Simulation summary

We ran PBE on RuAg (P6̄m2, #187) and found that its volume is 15.7 Å³ per atom.

When Cr₂WNbN₂ (P4/nmm, #129) (+0.75% biaxial strain in the (100) plane) is calculated with r²SCAN, the density of states within about 0.4 eV of the Fermi level is 0.387 states/eV per atom, the energy relative to the unstrained cell is 2.084 meV/atom and the mean in-plane stress, positive in tension is 4.078 GPa.

We ran PBE+D3 on InGa3Al2N6 (Cm) and found that its mean electron mass is 0.18 electron masses.

When GaInScN₃ (P3m1, #156) (+2.25% uniaxial strain along [1-100]) is calculated with PBE (remark: doubtful), the mean electronic relative permittivity is 7.647 and the long-wavelength refractive index (mean over directions) is 2.765.